A pair made of a tin atom occupying a hafnium lattice site and an oxygen-site vacancy in monoclinic HfO2 (P2_1/c, no. 14) (charge +1, spin 1/2, on the O site with 3 Hf at a mean 2.08 Å, about C1 symmetry, nucleus: O with 3 Hf at 2.12 to 2.23 Å and 1 Sn at 2.27 Å, 2.27 Å from the atom with the most spin) was studied in PBEsol on HSE06 geometries (remark: this charge is never the stable one), where its ¹⁷O Fermi contact term equals -33.9 MHz, its electron–nuclear dipolar coupling constant T for ¹⁷O (A∥ = A_iso + 2T) equals -6.76 MHz, its CQ(¹⁷O) equals -2.02 MHz and its spin-up minus spin-down electron count in the atom's Voronoi cell equals 0.055 electrons. Within DD-PBE0 on HSE06 geometries, a pair made of a magnesium atom occupying a silicon lattice site and a phosphorus atom occupying a silicon lattice site in α-quartz SiO2 (charge 0, spin 1/2, about C1 symmetry, nucleus: O with 1 Si at 1.65 Å and 1 Mg at 1.99 Å, with the most spin) (remark: HSE06, which gave the structure, may spread the hole too far) is found to have a ¹⁷O Fermi contact term of -56.1 MHz, an electron–nuclear dipolar coupling constant T for ¹⁷O (A∥ = A_iso + 2T) of -134 MHz, a CQ(¹⁷O) of -15.4 MHz and a spin-up minus spin-down electron count in the atom's Voronoi cell of 0.904 electrons. A pair made of a silicon atom occupying an aluminum lattice site and a hydrogen interstitial in alpha-Al2O3 (charge +1, spin 1/2, about C1 symmetry, nucleus: O with 4 Al at 1.86 to 1.99 Å and 1 H at 2.02 Å, 2.02 Å from the atom with the most spin) was studied in r2SCAN on HSE06 geometries (remark: this charge is never the stable one; in a test radical the isotropic part was over 25% off the all-electron value), where its ¹⁷O Fermi contact term equals -45.7 MHz and its electron–nuclear dipolar coupling constant T for ¹⁷O (A∥ = A_iso + 2T) equals -10.8 MHz. A nitrogen atom occupying an oxygen lattice site in cassiterite (SnO2) (charge +2, spin 1/2, about C1 symmetry, nucleus: O with 1 N at 1.40 Å and 3 Sn at 2.20 to 2.44 Å, 1.4 Å from the atom with the most spin) was studied in HSE06 (remark: this charge is never the stable one), where its ¹⁷O Fermi contact term equals -10.1 MHz, its electron–nuclear dipolar coupling constant T for ¹⁷O (A∥ = A_iso + 2T) equals -20.1 MHz, its CQ(¹⁷O) equals -13.0 MHz, its η equals 0.81, its spin-up minus spin-down electron count in the atom's Voronoi cell equals 0.105 electrons and its atomic s spin population ρs (PAW sphere) equals 0.001 electrons.